First-principles data

compound	symmetry	theory	absorption cross section per unit volume of a small sphere in water from 400 to 700 nm [μm²/μm³]	absorption cross section per unit volume of a small sphere in water from 700 to 1350 nm [μm²/μm³]
Pd₂P	Fm3̄m	r²SCAN	32	4.8
TiCuAl	Cmcm	r²SCAN	15	5.4
La₂AlSn₂	Immm	r²SCAN	14	4.5
Y₂ReC₂	Pnma	r²SCAN	15	6.8
MgHf₂ZrIr₄	R3̄m	r²SCAN	14	7.3
Ru₃Ir	Pmmn	r²SCAN	5.5	3.1
ThIr₂Zn₂	P4/mmm	r²SCAN	14	4.7
La₂CoAgC	P4/mmm	r²SCAN	21	7.2